compound & space group & system & functional & remark & result \\
\hline
a shorted capacitor of wurtzite Al0.67Sc0.33N (0001) between Ti-ended TiN(111) electrodes & - & 8 cation planes thick, ordered alloy with zigzag chains of the rarer cation, rock-salt TiN strained to fit the film, single domain, with Mg in place of all the outermost cations at its top interface, polarized away from the top interface & RPBE on r²SCAN+rVV10 geometries & not checked against measurements; the electrode is strained by up to 5.6% & electric field in the film perpendicular to the interfaces (positive in the polarisation direction) 0.7 MV/cm \\
[TeO(H3SiO4)2(OH)3]⁻ anion in water & - & octahedral, singlet, ligand bound by 2 O, protonated at O ×6; ligand, in any protonation state: silicate & B3LYP-D4/C-PCM with 12 explicit outer waters & - & Te–O(ligand) distance (mean) 1.997 angstrom; mean Te=O distance 1.888 angstrom; average Te–OH bond length 1.976 angstrom; number of H-bonds donated to outer-shell waters 6; H-bond count with outer waters (solute as acceptor) 8 \\
SiO2 on InGaZnO4 (both amorphous) & - & O vacancy with added N (charge +1; 0.3 Å into the amorphous InGaZnO4 from the interface; nearest its centre are N at 0.0 Å, O at 1.5 Å and Si at 1.8 Å) in a stack & PBEsol on HSE06 geometries & atoms' shifts narrowly missed their lab check; one small model of the interface; includes a wider rearrangement of the stack & initial-state O 1s core-level shift (CLS) in binding energy due to the defect for a single atom at 3.4 Å from its centre (lower in value of 2 inequivalent sites there) -0.01 eV; defect-induced initial-state O 1s binding-energy shift for one atom 3.4 Å from the defect center (higher-valued of 2 site types at that distance) 0.31 eV; initial-state contribution to the defect-induced Si 2p binding-energy shift of an atom 3.5 Å from the defect's center 0.30 eV \\
hydroxylated monoclinic HfO2(-111), with 2.3 terminal OH and 2.3 bridging OH per nm² & - & surface Hf atom (bonded to 6 O, and to O of the adsorbate; 1.6 Å below the adsorbate-free surface's top heavy atom) beside the adsorbed product of the step O-GaEt2* + H2O → O-GaEt(OH)* + C2H6 (earlier: GaEt3 binds at O-H and loses Et as C2H6), coverage 0.76 per nm² & r²SCAN on r²SCAN+rVV10 geometries & the product may have lower forms & ground-state q_Bader(Hf) 2.68 e; Hf Bader charge (core-hole state, incl. hole charge) 2.82 e \\
glassy In2O3 & - & O atom (bonded to 5 In; 2.35 Å from the defect) at an O vacancy holding one H (charge +1; as H on metal; the missing O was bonded to 3 In; nearest metals In at 2.1 Å, In at 2.2 Å, In at 2.3 Å, In at 3.1 Å and In at 3.2 Å) & HSE06 on r²SCAN geometries & such values missed their lab check; a learned potential made the glass & ¹⁷O QCC (C_Q) -3.29 MHz \\
W(110)/monoclinic HfO2(010)/W(110) with an excess of 5.6 O atoms nm⁻² & - & O atom (bonded to 3 W at 2.01 to 2.19 Å; 3.2 Å from the defect's centre; 1.1 Å outside the electrode's outer plane) at La on Hf's site (2.7 Å into the monoclinic HfO2(010) from the electrode's outer plane) in a stack & LAK ΔSCF on r²SCAN geometries & atoms' shifts narrowly missed their lab check; one small model of the interface; includes a wider rearrangement of the stack; atoms move off their sites; the oxide's binding energies are probably too high & O 1s core-electron binding energy (CEBE) from the Fermi level, with one-line calibration to experiment 530.49 eV \\
O interstitial in amorphous InGaZnO4 & - & at a site where it rests at charge 0 as a peroxide ion, with O bonded to Ga at 2.04 Å, Zn at 2.16 Å, In at 2.27 Å, and O bonded to Ga at 2.06 Å, Ga at 2.15 Å, In at 2.42 Å & DFT (r2SCAN) & a learned potential made the glass; not checked against measurements, and a related check on crystals missed; one site in one model; includes a lasting rearrangement of the glass & (0/−2) charge transition level above the VBM 0.60 eV \\
boron nitride & F-43m, cubic & Ti substitutional on B, lowest-energy configuration for each charge state & hybrid DFT (HSE06) & not checked against measurements & relaxation volume ΔV_rel of the +1 charge state, Fermi energy at the valence band edge 11.2 Å3; relaxation volume of the defect with charge +1, electron chemical potential at the CBM 11.8 Å3; strain derivative of the defect formation energy, dE_f/dε, for biaxial tension in the (001) plane, q = +1, EF at the VBM -442 meV/%; first derivative of the defect formation energy with respect to tensile strain, [110] uniaxial stress, q = +1, Fermi level pinned at the top of the valence band -223 meV/% \\
a 2-atom Bi cluster on θ-TaN(0001), with a full layer of NH in the places of the next N & - & lowest form found, unreacted with the surface & r²SCAN+rVV10 & this method missed its lab check; the program warned about an electronic state; the slab's magnetism may be an artefact; an idealized termination & Eb/n relative to isolated gas-phase atoms (positive = bound) 1.39 eV \\
amorphous Ga-Zn oxide (Ga:Zn = 1:1) & - & Ga atom (bonded to 4 O; 3.00 Å from the defect) (the higher in coupling of 2 such) at interstitial H (charge -1; as a hydroxyl; nearest metals Zn at 2.2 Å, Zn at 2.4 Å, Ga at 2.5 Å, Ga at 3.0 Å and Ga at 3.0 Å) & HSE06 on r²SCAN geometries & such values missed their lab check; a learned potential made the glass; metals trap two of the electrons; includes a lasting rearrangement of the glass & ⁷¹Ga quadrupole coupling constant (C_Q) 17.8 MHz \\
cubic yttrium(III) oxide & Ia-3, cubic & complex of a Ge substitutional on Y and an O-site vacancy, charge 0, spin 1/2, on the Y site with 6 O at a mean 2.28 Å, about C1 symmetry, nucleus: O with 1 Ge at 1.92 Å and 3 Y at 2.32 to 2.43 Å, 1.92 Å from the atom with the most spin & PBEsol on HSE06 geometries & this charge is never the stable one & ¹⁷O A_iso -7.90 MHz; anisotropic ¹⁷O hyperfine coupling constant b (A∥ = a + 2b) -6.95 MHz; CQ(¹⁷O) -2.87 MHz; Voronoi atomic spin population ρ 0.044 electrons \\
the gas-phase protolysis Ru(C2H5)Cp(CO)2 + PH3 → Ru(C2H5)(PH2)(CO)2 + CpH & - & - & PBE0-D3(BJ)//ωB97X-D3(BJ) & the same calculation in ωB97M-V missed its lab check on activation energies; the saddle lies below the separated products & activation enthalpy at 298 K relative to the separated reactants on the singlet surface 113.2 kJ mol⁻¹ \\
germanium & - & substitutional Pd impurity, total spin moment of 0 μB in the 0 charge state and 1 μB in the -1 charge state & HISS & the spin is unsure & mass-weighted displacement ΔQ between charge states 0 and -1 5.72 amu^½ Å; maximum ionic displacement between the 0 and -1 charge states 0.21 angstrom \\
a-GaZnO (Ga:Zn = 2:1) & - & Ga atom (bonded to 4 O; 3.49 Å from the defect) at an O vacancy with one H 2.6 Å away (charge -1; as H on metal; the missing O was bonded to 3 Ga; the metals nearest to the vacant site are Ga at 1.4 Å, Ga at 1.6 Å, Ga at 2.2 Å, Ga at 3.4 Å and Zn at 3.4 Å) & DFT (r2SCAN) & such values missed their lab check; a learned potential made the glass; metals trap two of the electrons; the sign means little, as η is near 1 & ⁷¹Ga quadrupole coupling constant (C_Q) -26.4 MHz; asymmetry parameter η of the electric field gradient tensor 0.97 \\
P at the Σ13 (510)[001] STGB in fcc Cu & - & area per solute atom of 0.98 nm² & DFT (r2SCAN) & not checked against measurements & solute segregation energy at the fracture surface, lowest-energy site of both surfaces, relative to a substitutional site in bulk Cu (negative means attraction to the surface) -1.62 eV \\
reaction AlH3(N(CH3)3)* → AlH2(N(CH3)3)* + H* on Al/Rh-terminated RhAl(110) precovered with 15.8 Rh per nm² & - & supercell area of 1.01 nm² & harmonic transition-state theory on optB88-vdW//rev-vdW-DF2 & the same calculation in rev-vdW-DF2 missed its lab check on clean surfaces' barriers; may be too fast, as any rise to the separated fragments isn't counted & log10 of the fraction of gas-phase collisions with the surface that lead to reaction at 300 °C 0.0 \\